First-principles data

Cs2O4Ru [Pnma, no. 62] by r2SCAN => shear modulus 10 GPa, Young's modulus 26 GPa
O8PtTi3 [Pmmm, no. 47] by HSE06 => calculated least direct gap 1.93 eV, calculated band gap with spin-orbit coupling 1.72 eV, density 6.20 g/cm³, energy above competing phases 27 meV/atom
Sr2Pr2FeGa2ReO12 [C2/c] by r2SCAN => energy of formation -2.6 eV per atom
Ba5Zr2P3 [P4/mmm] by r2SCAN => density 4.20 g/cm³, energy above competing phases 328 meV/atom, cohesive energy 3.83 eV/atom, states at Fermi level 0.84 per eV per atom
ClPSi3 [Pmn21, no. 31] by diffusion Monte Carlo on cohesion (with LDA's fixed nodes, against r2SCAN+rVV10) => correction by diffusion Monte Carlo to the cohesive energy -0.13 eV per atom
Mn3SSe2 [Pmmn, no. 59] by r2SCAN+rVV10 => density 5.30 g/cm³, energy above competing phases 7 meV/atom, cohesive energy 4.12 eV/atom
Al3SiBC4 [R3m] by HSE06 => calculated band gap 2.3 eV
BiCoO6SbSr [P21, no. 4] by r2SCAN+U => energy of formation -1.9 eV per atom
Cu2O [Pn-3m, no. 224] by r2SCAN+rVV10 => density 6.28 g/cm³, cohesive energy 4.19 eV/atom [measured: density = 6.1 g/cm³ (cuprite, specific gravity), cohesive energy = 3.77 eV per atom (heats of formation)]
Hg2Y [P6/mmm, no. 191] by r2SCAN => calculated band gap 0.0 eV
Sb2Se3 [C2/m, no. 12] by G0W0@HSE06 with spin-orbit coupling => inversion energy by G0W0 (negative if inverted) 1.36 eV, margin of the class by G0W0 1.36 eV
Cu2MgSiTe4 [I-42m, no. 121] by r2SCAN => energy of formation -0.3 eV per atom